Computed values

r²SCAN predicts that Sc2HfPt9 (space group P4/mmm) has a NN Sc–Pt separation of 2.80 Å, a NN Hf–Pt separation of 2.82 Å and a first-neighbor distance r(Pt–Pt) of 2.82 Å.
r²SCAN predicts that Ca3Ir3Zn (space group Cmcm) has a first-neighbor distance r(Ir–Ir) of 2.46 Å, a NN Ir–Zn separation of 2.56 Å and a NN Ca–Ir separation of 2.96 Å.